Calculated properties

Task: estimate the r2SCAN+rVV10//rev-vdW-DF2 result for surface-bound CH₃CHCH₂ on aluminum-terminated RuAl(100) (remark: the same calculation in rev-vdW-DF2 missed its lab check on binding energies).
Answer: harmonic free energy of adsorption at 10 Pa and 200 °C 0.54 eV, harmonic free energy of adsorption at 10 Pa and 300 °C 0.80 eV and harmonic free energy of adsorption at 10 Pa and 400 °C 1.06 eV

Task: estimate the HSE06 ΔSCF on r2SCAN+rVV10 geometries result for a C atom (in C12H30HfN3; bonded to 2 H, N and C; one of 5 alike) of the adsorbed product of the step O-H* + Hf(NEt2)4 → O-Hf(NEt2)3* + HNEt2 on hydroxylated monoclinic HfO2(-111), with 2.3 terminal OH and 2.3 bridging OH per nm² (coverage 0.76 per nm²) (remark: its lab check passed, but had no case like this; the product may have lower forms).
Answer: carbon 1s ionisation energy referred to the adsorbate-free surface's vacuum level after calibration against a single measured line 290.59 eV

Task: estimate the ωB97M-V//ωB97X-D3(BJ) result for the reaction PbS⁻(g) → Pb(g) + S⁻(g) (remark: not checked against measurements; an atom's spin-orbit lowering may be too small).
Answer: energy of dissociation at 0 K 2.73 eV

Task: estimate the rev-vdW-DF2 result for the reaction Al(CH2CHCH2)(N(CH3)2)2* → Al(CH2CHCH2)(N(CH3)2)* + N(CH3)2* on Al/Ir-terminated IrAl(110) (remark: this method puts whole depositions too far uphill).
Answer: energy change of the surface reaction, each species adsorbed on its own 0.23 eV